First-principles data

Within HSE06, PtCuPTe2 (Cmc21) is found to have a calculated energy band gap of 0.00 eV. Cu₂AgZn (Pm) was studied in HSE06, where its calculated energy band gap equals 0.00 eV. BaSrMoWO₈ (I4̄m2) was studied in r2SCAN-L, where its calculated energy band gap equals 4.13 eV. In experiments on CuInS2 (chalcopyrite, I-42d) at ambient pressure, the band gap is 1.5 eV. roquesite (copper indium disulfide) (at 4.5 GPa) was studied in PBEsol0, where its calculated energy band gap equals 1.92 eV.